Computed values

SnPdAgZr (F-43m) | rVV10 (remark: doubtful: it includes the strain energy of another functional's geometry) | enthalpy of mixing ΔH_mix from the Fm-3m end members ZrPd2Sn and ZrAg2Sn: -21.08 meV atom⁻¹
Zr4Ag3Pd5Sn4 (P-43m) | DFT-HSE06 (remark: doubtful: the cell and its end members may not have kept one structure) | enthalpy of mixing ΔH_mix from the Fm-3m end members ZrPd2Sn and ZrAg2Sn: -36.41 meV atom⁻¹